Computed values

orthorhombic PdCoNi5AgIn4 in Pmm2, no. 25 by SevenNet-0 (machine-learned potential) => highest Gamma-point phonon wavenumber of the calculated cell 246.5 1/cm
(100)-oriented orthorhombic ordered NbAs0.5P0.5 surface in Imm2, no. 44, 5.0 Å film by PBEsol => calculated band gap Eg 0.0 eV
NaI, slab model of the (110) surface, about 11 Å thick, with Li for the outermost Na by PBEsol => average nearest-neighbor distance ⟨dNN⟩ 2.990 Å, separation of the outermost nuclei along the surface normal 8.892 Å, substituent–host nearest-neighbor distance in the film 2.807 Å
(11-20)-oriented rhombohedral IrCo surface in R-3m, no. 166, 6.5 Å film by LDA => surface formation energy 3.3 J m⁻²
HfVN2 in P-6m2, (11-20) surface, 8.8 Å film by r2SCAN => surface formation energy 2.2 J m⁻²
monoclinic ordered Hf0.5Ti0.5S2 in Pc, no. 7 by PBEsol => hole eff. mass (directional harmonic avg.) 0.352 m₀
(100)-oriented orthorhombic ordered W0.5Mo0.5 surface in Cmmm, no. 65, 9.5 Å film by PBEsol => electronic DOS in a window of about ±0.2 eV centered on the Fermi energy 1.028 states/eV per atom
MgGeSi2N4 in I-4 by PBEsol (remark: doubtful: it includes the strain energy of another functional's geometry) => mixing energy relative to MgSiN2 and GeSiN2 in the I-42d structure 35.19 meV atom⁻¹
Li2ClF in P4/mmm, (110) surface, 11.9 Å film by r2SCAN+D3(BJ) (remark: doubtful: the cells may differ in a second way, such as a distortion that only some of them made, so their differences needn't come from the stated change) => conduction band minimum below the vacuum level 0.7 eV
Cd5S3Se2 in R3m, (11-20) surface, 4.3 Å film by PBE => conduction band minimum below the vacuum level 3.9 eV
(11-20)-oriented rhombohedral PbMgSeTe surface in R3m, no. 160, 4.3 Å film by HSE06 => calculated band gap Eg 2.6 eV
TaPt3S2Se6 in Pm by r2SCAN => electronic DOS in a window of about ±0.4 eV centered on the Fermi energy 0.221 states/eV per atom
SnSi3O8 in C2, Ge substituting for Si (site 2 of 2), 1 in 6 by SevenNet-0+D3(BJ) (machine-learned potential) => substitution energy 3.6 eV
monoclinic YTaSe3S3 in Pm, no. 6 by PBE (remark: doubtful: it includes the strain energy of another functional's geometry) => mixing energy relative to YTaS6 and YTaSe6 in the Pm structure 20.21 meV atom⁻¹
trigonal PtSSe in P3m1, no. 156, neutral point defect F_i, 24-atom cell, from the pure elements by LDA (remark: doubtful: it includes the strain energy of another functional's geometry) => ΔEf -1.5 eV
orthorhombic Zr2CSi in Pmc21, no. 26 by r2SCAN => formation enthalpy -0.5 eV atom⁻¹